DFT results

amorphous InGaZnO4 (cooled at 270 K/ps), 96 O atoms, defect-free, quenched sample 7 by r²SCAN (remark: not checked against measurements; a learned potential made the glass) → mean initial-state O 1s binding-energy shift (of the 9 bonded to 2 Ga and 1 Zn, relative to the mean of all) 0.04 eV, mean initial-state O 1s binding-energy shift (of the 4 bonded to 1 Ga and 2 Zn, relative to the mean of all) -0.31 eV, mean initial-state O 1s binding-energy shift (of the 13 bonded to 2 In and 1 Ga, relative to the mean of all) -0.05 eV, mean initial-state O 1s binding-energy shift (of the 10 bonded to 2 In, 1 Ga and 1 Zn, relative to the mean of all) 0.13 eV, mean initial-state O 1s binding-energy shift (of the 4 bonded to 2 In and 2 Zn, relative to the mean of all) 0.00 eV, mean initial-state O 1s binding-energy shift (of the 5 bonded to 3 In and 1 Zn, relative to the mean of all) 0.03 eV
La-doped HfO<sub>2</sub>/SiO<sub>2</sub> gate stack on Si(001), model's 5 O atoms bonded to one Hf, one La and one Si in the amorphous HfO2 in a stack by PBEsol on HSE06 geometries (remark: atoms' shifts narrowly missed their lab check; one small model of the interface; includes this model's interface dipole) → mean initial-state O 1s binding-energy shift (relative to the mean line inside the amorphous SiO2 on the channel's upper face) -0.45 eV, lowest initial-state O 1s binding-energy shift (relative to the mean line inside the amorphous SiO2 on the channel's upper face) -0.94 eV, highest initial-state O 1s binding-energy shift (relative to the mean line inside the amorphous SiO2 on the channel's upper face) -0.10 eV
non-crystalline In-Ga oxide of metal composition In:Ga = 3:1, 11 O atoms (those within 4 Å of the defect) at an O vacancy (charge +2; the missing O was bonded to 4 In; nearest metals In at 2.3 Å, In at 2.3 Å, In at 2.5 Å, In at 3.0 Å and In at 3.2 Å) by r²SCAN (remark: not checked against measurements; a learned potential made the glass; includes a lasting rearrangement of the glass; without the cell's charged background, about 0.2 eV higher per unit of positive charge) → mean initial-state O 1s binding-energy shift (relative to the same atoms without the defect) 0.20 eV
amorphous phase of In-Ga-Zn-O with 4:2:3 cation stoichiometry, 10 non-hydroxyl O atoms (those within 4 Å of the defect) at interstitial H (charge +1; as a hydroxyl; nearest metals Zn at 2.4 Å, Zn at 2.5 Å, Zn at 2.6 Å, In at 2.8 Å and In at 3.6 Å) by r²SCAN (remark: not checked against measurements; a learned potential made the glass; includes a lasting rearrangement of the glass; without the cell's charged background, about 0.2 eV higher per unit of positive charge) → mean initial-state O 1s binding-energy shift (relative to the same atoms without the defect) -0.10 eV
amorphous phase of In-Ga-Zn-O with 2:1:1 cation stoichiometry, 12 O atoms (those within 4 Å of the defect) at an O vacancy (charge 0; the missing O was bonded to 2 In, 1 Ga and 1 Zn; nearest metals Zn at 1.4 Å, In at 2.3 Å, In at 2.4 Å, Ga at 2.4 Å and Zn at 3.5 Å) by r²SCAN (remark: not checked against measurements; a learned potential made the glass; it may ionize in a larger cell) → mean initial-state O 1s binding-energy shift (relative to the same atoms without the defect) 0.12 eV
amorphous phase of In-Ga-Zn-O with 3:1:2 cation stoichiometry, 13 O atoms (those within 4 Å of the defect) at an O vacancy holding one H (charge +1; as H on metal; the missing O was bonded to 1 In, 1 Ga and 2 Zn; nearest metals Zn at 2.0 Å, Zn at 2.0 Å, In at 2.5 Å, Ga at 2.9 Å and Ga at 3.2 Å) by r²SCAN (remark: not checked against measurements; a learned potential made the glass; without the cell's charged background, about 0.2 eV higher per unit of positive charge) → mean initial-state O 1s binding-energy shift (relative to the same atoms without the defect) 0.04 eV
amorphous phase of In-Ga-Zn-O with 5:1:3 cation stoichiometry, 17 non-hydroxyl O atoms (those within 4 Å of the defect) at an O vacancy holding two H (charge +2; as one H on metal and a hydroxyl; the missing O was bonded to 3 In and 1 Zn; nearest metals In at 2.0 Å, In at 2.5 Å, In at 2.6 Å, Zn at 2.6 Å and In at 3.6 Å) by r²SCAN (remark: not checked against measurements; a learned potential made the glass; without the cell's charged background, about 0.2 eV higher per unit of positive charge) → mean initial-state O 1s binding-energy shift (relative to the same atoms without the defect) 0.21 eV
(001)-oriented monoclinic ZrO<sub>2</sub> on amorphous SiO<sub>2</sub>, model's 5 O atoms bonded to one Si and one Zr in the amorphous SiO2 in a stack by PBEsol on HSE06 geometries (remark: atoms' shifts narrowly missed their lab check; one small model of the interface; includes this model's interface dipole) → mean initial-state O 1s binding-energy shift (relative to the mean line inside the monoclinic ZrO2) -0.68 eV, lowest initial-state O 1s binding-energy shift (relative to the mean line inside the monoclinic ZrO2) -0.89 eV, highest initial-state O 1s binding-energy shift (relative to the mean line inside the monoclinic ZrO2) -0.52 eV
amorphous phase of In-Ga-Zn-O with 2:1:2 cation stoichiometry, 10 non-hydroxyl O atoms (those within 4 Å of the defect) at interstitial H (charge +1; as a hydroxyl; nearest metals Zn at 2.4 Å, Zn at 2.5 Å, In at 2.8 Å, Ga at 3.0 Å and In at 3.1 Å) by r²SCAN (remark: not checked against measurements; a learned potential made the glass; without the cell's charged background, about 0.2 eV higher per unit of positive charge) → mean initial-state O 1s binding-energy shift (relative to the same atoms without the defect) 0.16 eV
amorphous In2O3, 11 O atoms (those within 4 Å of the defect) at an O vacancy (charge 0; the missing O was bonded to 4 In; nearest metals In at 1.6 Å, In at 2.1 Å, In at 2.1 Å and In at 2.7 Å) by r²SCAN (remark: not checked against measurements; a learned potential made the glass; it may ionize in a larger cell) → mean initial-state O 1s binding-energy shift (relative to the same atoms without the defect) -0.03 eV
non-crystalline In-Ga oxide of metal composition In:Ga = 1:1, 19 O atoms (those within 4 Å of the defect) at an O vacancy holding one H (charge -1; as H on metal; the missing O was bonded to 3 In and 1 Ga; nearest metals Ga at 1.7 Å, In at 1.8 Å, In at 2.5 Å, Ga at 3.6 Å and Ga at 3.7 Å) by r²SCAN (remark: not checked against measurements; a learned potential made the glass; metals trap two of the electrons, and in HSE06 such forms are almost never as stable as charge +1; without the cell's charged background, about 0.2 eV higher per unit of positive charge) → mean initial-state O 1s binding-energy shift (relative to the same atoms without the defect) -0.04 eV